{"compound": "the reaction Ni(dmap)2(g) → Ni(s) + Hdmap(g) + CH3N(CH3)CH2C(CH3)O(g)", "system": "Hdmap: 1-dimethylamino-2-propanol, dmap: 1-dimethylamino-2-propoxide", "method": "ωB97M(2) with measured sublimation enthalpies", "remark": "the same calculation in ωB97M-V missed its lab check", "reaction enthalpy at 298 K [eV]": 0.88}
{"compound": "gold (111) surface, bare before adsorption, with 6.9 × 10¹⁴ F atoms/cm² adsorbed", "system": "0.87 nm² surface cell", "method": "r2SCAN+rVV10", "remark": "a rebuilt layer, which a real surface needn't reach; from a provisional projection", "mean F-Au ICOHP for added fluorine bonded to 2 Au [eV]": -1.51, "mean BO(F–Au) by ICOBI, added F bonded to 2 Au": 0.21}